Crystal; Space group; System; Functional; Result
Co4PtNi4; I4/mmm; (110) surface, 21.2 Å film; r2SCAN+rVV10; magnetic moment per atom 1.22 Bohr magnetons per atom
ordered ZnSe0.75Te0.25; Pmm2, No. 25; Br-on-Te substitution (Br_Te), site fraction 1/4; r2SCAN+D3(BJ); "cell parameter a 4.189 Å; b 8.468 Å; lattice parameter c 5.245 Å; average nearest-neighbor distance at the 4-coordinate dopant site 2.688 Å; relative change in volume per atom -1.440 %"